Simulation summary

LaBiAl2O6 (R3), neutral O vacancy (site 2 of 2), 40-atom cell, from the pure elements | r²SCAN+D3(BJ)-ATM | formation enthalpy 5.43 eV
Cs$_2$HfF$_4$Cl$_2$ (C2/m), neutral F vacancy defect, 36-atom supercell, referenced to the pure elements | HSE | formation enthalpy 6.59 eV
stannite MgCu$_2$SnSe$_4$, neutral Sn vacancy defect, 32-atom supercell, referenced to the pure elements | MACE-MPA-0 (machine-learned potential) | formation enthalpy 2.79 eV
Ti$_3$VN$_4$ (Cmmm), neutral vanadium antisite on the Ti site (site 1 of 2), 32-atom supercell, referenced to the pure elements | HSE (remark: doubtful: it includes the strain energy of another functional's geometry) | formation enthalpy 1.64 eV
ScAl$_3$N$_4$ (Amm2), neutral Al vacancy defect (site 1 of 2), 64-atom supercell, referenced to the pure elements | HSE | formation enthalpy 9.30 eV
Sn2Ge3Si3 (Amm2), neutral H interstitial, 32-atom cell, from the pure elements | TM (remark: doubtful: it includes the strain energy of another functional's geometry) | formation enthalpy 1.06 eV
CaZnAsH (R$\bar{3}$m), neutral native Ca interstitial, 56-atom supercell, referenced to the pure elements | r²SCAN | formation enthalpy 2.50 eV
CoNiCuSi (F$\bar{4}$3m), neutral Ni antisite on the Cu site, 32-atom supercell, referenced to the pure elements | r²SCAN+rVV10 | formation enthalpy -0.12 eV
MgScAu$_4$Al$_2$ (R$\bar{3}$m), neutral Au antisite on the Sc site, 32-atom supercell, referenced to the pure elements | GGA-PBEsol | formation enthalpy 2.17 eV
Cs$_2$CdS$_2$ (Ibam), neutral native S interstitial, 50-atom supercell, referenced to the pure elements | GGA-PBEsol | formation enthalpy 0.21 eV
Pt$_3$Cu (Cmmm), neutral Cu antisite on the Pt site (next to 4 Cu and 8 Pt), Cu-rich environment, 32 atoms per supercell | GGA-PBEsol | formation enthalpy -0.10 eV
InGa$_3$Se$_4$Te$_2$ (Cm), neutral interstitial F atom, 30-atom supercell, referenced to the pure elements | OFR2 (remark: doubtful: it includes the strain energy of another functional's geometry) | formation enthalpy -1.97 eV
MgY$_2$Sn$_9$ (P4/mmm), neutral interstitial O atom, 24-atom supercell, referenced to the pure elements | GGA-PBEsol | formation enthalpy -2.31 eV
TiSnS$_3$Se, neutral S vacancy defect (site 4 of 6) in a sheet, 36-atom supercell, referenced to the pure elements | PET-OMat-S (machine-learned potential) | formation enthalpy 1.14 eV
Re3SnS4Te4 (R3m), neutral S vacancy (next to 2 Re), 24-atom cell, from the pure elements | DFT-LDA (remark: doubtful: it includes the strain energy of another functional's geometry) | formation enthalpy 2.90 eV
MgB$_2$C$_2$ (Pnnm), neutral C vacancy defect, 60-atom supercell, referenced to the pure elements | HSE (remark: doubtful: it includes the strain energy of another functional's geometry) | formation enthalpy 4.90 eV
Ga2PAs (P1), neutral As-on-P antisite (site 2 of 4), 32-atom cell, from the pure elements | DFT-LDA (remark: doubtful: it includes the strain energy of another functional's geometry) | formation enthalpy 0.12 eV
ZrIrIn$_5$ (P4/mmm), neutral Zr vacancy defect, 28-atom supercell, referenced to the pure elements | MACE-MPA-0 (machine-learned potential) | formation enthalpy 0.72 eV
La$_2$Sc$_2$Bi$_2$P (I4/mmm), neutral P antisite on the Bi site, 35-atom supercell, referenced to the pure elements | DFT-LDA (remark: doubtful: it includes the strain energy of another functional's geometry) | formation enthalpy 0.46 eV
Ti$_3$N (P6$_3$22), neutral interstitial Ar atom, N-rich environment, 24 atoms per supercell | PET-OMAD-S (machine-learned potential) | formation enthalpy 4.25 eV
Mg$_2$Hf$_2$Zr (I4/mmm), neutral Mg vacancy defect, 25-atom supercell, referenced to the pure elements | r²SCAN+SOC (remark: doubtful: it includes the strain energy of another functional's geometry) | formation enthalpy 1.55 eV
YTlSeTe (R3m), neutral Tl vacancy, 28-atom cell, from the pure elements | PET-OMat-S (machine-learned potential) | formation enthalpy 0.78 eV
BeTi (Pm-3m), neutral Ti vacancy, 64-atom cell, Be-rich | r²SCAN (remark: doubtful) | formation enthalpy 2.53 eV
K$_2$CdSn (Cmcm), neutral Sn vacancy defect, 32-atom supercell, referenced to the pure elements | DFT-LDA (remark: doubtful) | formation enthalpy 1.38 eV
Ga$_5$Al$_2$As$_6$Sb (R3m), neutral native Sb interstitial, 42-atom supercell, referenced to the pure elements | MACE-MPA-0 (machine-learned potential) | formation enthalpy 3.15 eV
Hg$_5$O$_4$Br$_2$ (Ibam), neutral Br antisite on the Hg site (site 3 of 3), 44-atom supercell, referenced to the pure elements | MACE-MPA-0 (machine-learned potential) | formation enthalpy 1.33 eV
TiAl5 (Cmmm), neutral H interstitial, 36-atom cell, Al-rich | DFT-LDA (remark: doubtful: it includes the strain energy of another functional's geometry) | formation enthalpy 0.10 eV
BaIr$_2$B$_2$ (I4/mmm), neutral interstitial C atom, 25-atom supercell, referenced to the pure elements | TM (remark: doubtful: it includes the strain energy of another functional's geometry) | formation enthalpy 0.38 eV
Au$_5$Ag (P4/mmm), neutral interstitial N atom, Ag-rich environment, 24 atoms per supercell | HSE (remark: doubtful: it includes the strain energy of another functional's geometry) | formation enthalpy 4.67 eV
Co8Ge5Si3 (R3), neutral Si-on-Ge antisite (site 3 of 3), 32-atom cell, from the pure elements | optPBE-vdW (remark: doubtful: it includes the strain energy of another functional's geometry) | formation enthalpy -0.83 eV
ScCuZrSe4 (Imma), neutral Se vacancy (next to 1 Cu, 2 Sc and 1 Zr), 28-atom cell, from the pure elements | GAM (remark: doubtful: it includes the strain energy of another functional's geometry) | formation enthalpy 2.57 eV
ZrCu$_4$Al$_8$ (Immm), neutral interstitial C atom, 26-atom supercell, referenced to the pure elements | r²SCAN | formation enthalpy 0.76 eV